Task: estimate the B3LYP-D4/C-PCM with no outer waters result for [Ce(C₄H₅NO₄)(H₂O)₆]+ in water (tricapped trigonal prismatic, doublet, ligand bound by 1 amine N and 2 carboxyl O; ligand, in any protonation state: L-aspartate).
Answer: shortest bond length from Ce to the ligand's carboxyl O 2.419 Å, longest bond length from Ce to the ligand's carboxyl O 2.457 Å, bond length from Ce to the ligand's amine N 2.637 Å, shortest bond length from Ce to water 2.612 Å and longest bond length from Ce to water 2.675 Å